Calculated properties

When CsSr(N3)3 (space group C2/c) is calculated with DFT-r2SCAN, the incompressibility is 28 GPa.

We ran DFT-r2SCAN on Mg2SeS (space group R-3m) and found that its modulus of elasticity in shear is 51.2 GPa, its elastic modulus is 124 GPa, its Poisson's ratio (μ) is 0.21, its mass per unit volume is 3.48 g/cc, its bulk modulus is 72.5 GPa and its universal anisotropy factor AU is 0.02.